Calculated properties

Formula	Symmetry	Case	Functional	Result
Sn2PtS6	C2/m	two-dimensional (2D) nanosheet, layer number N = 1	DFT (LDA)	ionization energy 6.53 eV
In4GaAlSb6	C2	Sn atom occupying an In lattice site (site 1 of 4), 12.5% Sn-doped	DFT-r2SCAN	density of states within about 0.4 eV of the Fermi level 0.387 states/eV per atom